Simulation summary

Calculations on the band of the symmetric Hf-Cl stretch of Cl bonded to Hf (one mode per cell) at the reacting site after the step O-H* + HfCl4 → O-HfCl3* + HCl on dried amorphous SiO2 slab with a free OH coverage of 1.4 per nm² and strained Si exposed at the surface (in-plane cell area of 1.5 nm²) with rev-vdW-DF2 (remark: one small patch, and a learned potential made the glass; the product may have lower forms) yield a bond length averaged over the stretching bonds of 2.328 Å.

With rev-vdW-DF2, we obtain for the band of the Si-N stretch of NH2 bonded to Si (mixed with the bend of CH bonded to two C and Hf; motion of the slab's own bonds; one mode per cell) at the reacting site after the step N-H* + Hf(MeCp)2Me(OMe) → N-Hf(MeCp)2(OMe)* + CH4 on β-Si3N4(0001) surface terminated with 6.0 NH2 and 6.0 NH per nm² (in-plane cell area of 1.5 nm²) (remark: the product may have lower forms) a bond length averaged over the stretching bonds of 1.743 Å.

Calculations on the band of the Si-H stretch of SiH bonded to three Si (4 modes per cell) on Si(100)-(2×1):H,NH2 (one of each per dimer, NH2 at the same end of every dimer in a row) (in-plane cell area of 1.2 nm²) with rev-vdW-DF2 yield a bond length averaged over the stretching bonds of 1.511 Å.